Simulation summary

## CrIr7N16 in P1
DFT (r2SCAN) results
ρ_calc: 12.33 g/cm³
energy of cohesion: 5.17 eV/atom
electronic DOS g(EF): 0.128 per eV per atom

## orthorhombic LaIrCu in Pnma, No. 62
r²SCAN, from the Fermi surface results
⟨ħω_p⟩: 2.61 eV